First-principles data

- tin-doped InAlP₂ (P-4m2) with [Sn_In] = 1.4×10²¹ cm⁻³ (12.5% of that sublattice), long-range-ordered alloy, regularly spaced neutral dopants, constrained to the pristine r2SCAN cell: r²SCAN (remark: not checked against measurements) change from spin-orbit coupling in the Fermi level's depth in the band (undoped host with as many electrons in rigid bands) 0.023 eV